| formula | symmetry | system | functional | electronic relative permittivity ε_el provided to AMSET |
|---|---|---|---|---|
| Au1 In1 Ti1 | F-43m | temperature: 600, bands: hse06, carriers: electrons, doping: 19 | perturbation theory (r2SCAN) | 24.7 |